First-principles data

When LiAu<sub>3</sub> [No. 139] (+2.25% biaxial strain in the (001) plane) is calculated with revTPSS, the DOS near E<sub>F</sub> (about ±0.2 eV) is 0.271 states/eV per atom and the mean Fermi velocity ⟨v<sub>F</sub>⟩ is 10.18 10⁵ m/s.
We ran LDA on MnFeAgGe [F-43m] and found that its DOS near E<sub>F</sub> (about ±0.2 eV) is 0.805 states/eV per atom, its mean Fermi velocity ⟨v<sub>F</sub>⟩ is 3.530 10⁵ m/s, its spin polarisation near the Fermi level is -19.60 % and its maximum site-projected spin moment is 3.063 μB.